Calculated properties

compound  space group  method  result
La$_{2}$Zn$_{2}$In  P4/mbm, no. 127  r2SCAN  quadrupole coupling size (Zn) 6.04 MHz; highest NQR line (Zn) 1.74 MHz; field gradient Vzz (In) -3.39 ×10²¹ V/m²; field gradient's asymmetry (In) 0.00; quadrupole coupling size (In) 63.2 MHz; highest NQR line (In) 10.5 MHz
HfGeSe6  C2/m  r2SCAN+rVV10  quadrupole coupling size (Ge) 64.3 MHz; highest NQR line (Ge) 10.7 MHz